Computed values

Ag2Au6CaSr3 (space group F222, #22), at p = 1 GPa
functional: r2SCAN
density of states within about 0.4 eV of the Fermi level: 0.336 states/eV per atom

Cu2CoAl2 (space group I4/mmm, #139)
functional: PBEsol
net moment: 0.07 μB/atom